Calculated properties

| crystal | symmetry | method | result |
|---|---|---|---|
| monoclinic Mg1 S6 V2 | #12 | PBEsol+DMFT | largest long-lived d-shell local moment in the paramagnetic state 0.000 μB; largest instantaneous d-shell moment m_inst 1.708 μB |
| L21 CrCo2Al | - | optB88-vdW | cell volume per atom 11.5 A^3/atom |
| rhombohedral Lu6 O12 W1 | #148 | BEEF-vdW | cell volume per atom 13.3 A^3/atom |
| zinc-blende MgSe | F-43m | DFT (PBEsol) | average lattice thermal conductivity at 300 K 17.85 W m⁻¹ K⁻¹; κ_l,avg (300 K, no isotope scattering) 19.10 W m⁻¹ K⁻¹ |